Simulation summary

Formula	Symmetry	System	Functional	Remark	Result
a-Si3N4 with an areal density of 4.3 per nm² for NH2 and 4.3 per nm² for NH	-	reaction N-H* + SiCl4 → N-SiCl3* + HCl, 1.16 nm² cell	ωB97M-V//r2SCAN+rVV10	r2SCAN+rVV10 missed its lab check on barriers; includes a surface proton's move; its edge-sharing tetrahedra may be unusually reactive; one patch of a glass that a learned potential made; the slab has a lower form	activation barrier from the adsorbed state 0.78 eV
Al(CH3)2F on the (111) surface of rhodium	-	-	optB88-vdW//rev-vdW-DF2	the same calculation in rev-vdW-DF2 missed its lab check; some starts fell apart, so it may be short-lived	adsorption energy ΔE_ads (exothermic negative) -1.88 eV; E_form using solid Al and CH4, HF and H2 gases as references -2.21 eV
Pt2La3	R-3	r2SCAN structure	LAK	-	(ρ₀λ)_a, constant mean free path 27.7 ×10⁻¹⁶ Ω m²; (ρ₀λ)_c, constant mean free path 26.5 ×10⁻¹⁶ Ω m²; ρλ (constant λ, from direction-averaged σ) 27.3 ×10⁻¹⁶ Ω m²
gas-phase dissociative ionization e⁻ + GeMe3F → GeMe2F + CH3⁺ + 2 e⁻	-	-	PBE0-D3(BJ)//ωB97X-D3(BJ)	not checked against measurements	0 K thermochemical limit for the reaction 13.37 eV
solid Ba(C2H12B2N)2(dme) (C2H12B2N has SMILES [BH3-][N+]([BH3-])(C)C)	-	molecules joined by long bonds, space group P21/c, 4 formula units per primitive cell	r2SCAN-D4//rev-vdW-DF2	the same calculation in rev-vdW-DF2 missed its lab check on differences between like compounds	vibrationless sublimation energy Δ_subE at 0 K 172.1 kJ mol⁻¹; molar enthalpy of sublimation at T = 298 K, taken as the electronic sublimation energy minus 2RT 167.1 kJ mol⁻¹; D4 dispersion contribution to the static sublimation energy 72.4 kJ mol⁻¹
Si–F hydrolysis of Si(OH)2F-F (aqueous, HF-assisted)	-	3 further explicit waters, etchant at 1 mol/L, associative path	r2SCAN-D4/SMD//B3LYP-D4	this method missed its lab check	overall free-energy barrier ΔG‡ (25 °C, largest climb from the reactants or any earlier minimum) 50.2 kJ mol⁻¹; base-10 logarithm of the per-bond Eyring rate in s⁻¹ at 25 °C and an etchant concentration of 1 mol L⁻¹ 4.0
Ir (iridium)	-	Ru at a substitutional site	r2SCAN meta-GGA	the same calculation in PBEsol missed its lab check	relaxation volume -0.7 Å3; formation energy sensitivity to equibiaxial tensile strain in the (111) plane, ∂E_form/∂ε 26 meV/%; ∂E_form/∂ε for [100] uniaxial loading with free lateral relaxation, tensile strain positive 8 meV/%
θ-alumina	C2/m	vacancy on the O sublattice, charge +1, spin 1/2, on the O site with 3 Al at a mean 1.83 Å, about Cs symmetry, nucleus: O with 4 Al at 1.84 to 1.99 Å, 4.19 Å from the atom with the most spin	HSE06 hybrid DFT	this charge is never the stable one	PAW-sphere p spin population of the atom 0.014 electrons
ZnInGaO4	R3m	interstitial H, ordered model, charge +1	DFT (PBEsol)	its small supercell probably lowers the symmetry; rough, as an atom is too loosely held to be harmonic	minimum principal value of the onsite force-constant tensor Φii of the hydrogen atom 1.6 eV/Å²; middle eigenvalue of the on-site force-constant matrix of H 1.7 eV/Å²; on-site force constant of H along the stiffest direction 43.2 eV/Å²
Al3Sc (scandium trialuminide)	Pm-3m	Ni on the Al site	r2SCAN meta-GGA	not checked against measurements	dissolution energy of Ni with elemental bulk Ni and Al as reference states -0.21 eV
gas-phase dissociative ionization e⁻ + MgMe(OH) → MgMe + OH⁺ + 2 e⁻	-	-	CCSD(T)//ωB97X-D3(BJ)	not checked against measurements	0 K thermochemical limit for the reaction 17.76 eV
amorphous In-Ga-Zn oxide (In:Ga:Zn = 2:1:2)	-	O atom (bonded to 4 In; 3.70 Å from the defect) at interstitial H (charge -1; as H on metal; nearest metals Zn at 1.6 Å, In at 2.0 Å, Zn at 2.8 Å, Zn at 3.5 Å and Zn at 3.6 Å)	LAK on r2SCAN geometries	such values missed their lab check; a learned potential made the glass; usually not the lowest form at this charge	¹⁷O quadrupolar coupling constant C_Q -2.34 MHz